First-principles data

PBEsol at r2SCAN's lattice predicts that the complex formed by a carbon dopant on an oxygen site and a carbon dopant on an oxygen site in baddeleyite (zirconia) (charge state +4, 3-fold coordinated O site, C1 symmetry) has a bond length C-C (at the defect) of 1.348 Å. HSE06 at r2SCAN's lattice predicts that the complex formed by a carbon dopant on an oxygen site and a carbon dopant on an oxygen site in low quartz (silica) (C1-symmetric defect with net charge -1) has a bond length C-C (at the defect) of 1.490 Å.